| formula | case | method | remark | result |
|---|---|---|---|---|
| CH₃C(O)CHC(CH₂)O adsorbed on the Al/Sc-terminated Al₃Sc(111) surface | - | r2SCAN+rVV10//rev-vdW-DF2 | the same calculation in rev-vdW-DF2 missed its lab check | E_form (ref. CH₄(g), H₂O(g), H₂(g)) 3.87 eV |
| intact O₂ molecule in the interstitial space of amorphous In–Ga–Zn oxide (In/Ga/Zn = 2/1/3) | next to a cavity, relaxed structure at charge 0: triplet O₂ bound to Zn through one O at 2.15 Å, second O not metal-bound, E_F at CBM, vs. O₂(g) | DD-PBE0 | a learned potential made the glass; not checked against measurements, and a related check on crystals missed; without dispersion; one site in one model | defect formation energy, q = 0 1.49 eV; defect formation energy, q = -1 0.44 eV; defect formation energy, q = -2 0.13 eV |
| oxygen vacancy near the Al₂O₃/GaN(0001) interface | 3.1 Å into amorphous Al₂O₃ from interface 1 (Ga face, (0001), of GaN), site bonded to 3 Al, E_F at the GaN VBM, relative to O₂ molecules | r2SCAN meta-GGA | one site in one model; not converged with the cell's size; a lower structure may be missing; not checked against measurements | formation energy (q = +2) 2.20 eV |
| AlClI₃ adsorbed on the Al/Co-terminated CoAl(110) surface | - | r2SCAN+rVV10//rev-vdW-DF2 | the same calculation in rev-vdW-DF2 missed its lab check; some starts fell apart, so it may be short-lived; the slab's lower magnetic state isn't used | reaction energy to form it from solid aluminum and gaseous HCl, HI and H₂ -7.31 eV |
| SiHC(CH₃)(NCH₃)₂/Co(0001) | - | rev-vdW-DF2 | this method missed its lab check; some starts fell apart, so it may be short-lived | E_f (vs. CH₄(g), NH₃(g), SiH₄(g), H₂(g)) 3.77 eV |
| MoF adsorbed on Mo(321) | - | optB88-vdW//rev-vdW-DF2 | the same calculation in rev-vdW-DF2 missed its lab check | formation energy, ΔE_form, using solid Mo, HF gas and H₂ gas as references -1.29 eV |
| IrI₂/IrSi(011), Si-terminated, axes b < a < c | - | rev-vdW-DF2 | this method missed its lab check | formation energy, ΔE_form, using solid Ir, HI gas and H₂ gas as references -2.35 eV |
| F on O's site in amorphous In-Ga-Zn oxide (In:Ga:Zn = 1:1:2) | at an O site originally bonded to Ga at 1.86 Å, Ga at 1.88 Å, Zn at 1.99 Å, Fermi level at the conduction band minimum, against ½F2 and ½O2 | HSE06 (relaxed in HSE06) | a learned potential made the glass; not checked against measurements; one site in one model; the ion has left its site, so it's more like an interstitial near a neutral vacancy; includes a lasting rearrangement of the glass | defect formation energy, q = -1 0.42 eV |
| a Si vacancy near the interface of HfO2 on Si(001) | 3.1 Å into the Si from interface 1, the upper (001) face of Si against HfO2, at a site bonded to 4 Si, Fermi level at the VBM of Si, against Si | HSE06 hybrid DFT | one site in one model; includes a wider rearrangement of the stack; not checked against measurements | formation energy (q = 0) 3.37 eV |
| Co(Me-amd) adsorbed on Co/Si-terminated CoSi2(110) | Me-amd: N,N'-dimethylacetamidinate | rev-vdW-DF2 | this method missed its lab check | reaction energy to form it from solid cobalt and gaseous CH₄, NH₃ and H₂ 1.97 eV |
| F on O's site in amorphous InGaZnO4 (cooled at 270 K/ps) | at an O site originally bonded to Ga at 1.80 Å, In at 2.16 Å, In at 2.17 Å, Fermi level at the conduction band minimum, against ½F2 and ½O2 | HSE06 (relaxed in HSE06) | a learned potential made the glass; not checked against measurements; one site in one model | defect formation energy, q = +1 -0.35 eV; defect formation energy, q = -1 0.05 eV |
| O-site N dopant in a-In₂O₃ | former O site (4 × In, originally 2.06, 2.08, 2.19, 2.24 Å), E_F at CB edge, vs. 1/2 N₂ and 1/2 O₂ | DD-PBE0 | a learned potential made the glass; not checked against measurements, and a related check on crystals missed; a single hole may be bound too weakly; one site in one model | defect formation energy, q = 0 5.17 eV |
| SiF₂CH₃/t-MoSi₂(112) (Si-terminated) | - | RPBE//rev-vdW-DF2 | the same calculation in rev-vdW-DF2 missed its lab check | E_f (vs. CH₄(g), SiH₄(g), HF(g), H₂(g)) -2.46 eV |
| Ni(CH3N(CH3)CHCH(CH3)O)(dmap) adsorbed on Si-terminated NiSi2(111) | dmap: 1-dimethylamino-2-propoxide | rev-vdW-DF2 | this method missed its lab check | ΔE_f (vs. Ni(s), CH₄(g), H₂O(g), NH₃(g), H₂(g)) 7.06 eV |
| N vacancy near the interface of Si₃N₄ deposited on the polar faces of Al₀.₂₅Ga₀.₇₅N | 3.7 Å into amorphous Si₃N₄ from interface 2 (N face, (000-1), of Al₀.₂₅Ga₀.₇₅N), site bonded to 3 Si, E_F at the Al₀.₂₅Ga₀.₇₅N VBM, relative to N₂ molecules | HSE06 hybrid DFT | one site in one model; includes a wider rearrangement of the stack; not converged with the cell's size; not checked against measurements | formation energy (q = -1) 3.45 eV |
| chlorine substituting for oxygen in amorphous indium gallium zinc oxide (In:Ga:Zn = 2:3:1) | site: O, original coordination: 2 Ga (1.94, 2.06 Å) + 2 In (2.23, 2.37 Å), Fermi level: CBM, reference states: ½Cl₂ and ½O₂ | HISS | a learned potential made the glass; not checked against measurements; one site in one model | defect formation energy, q = +1 2.68 eV |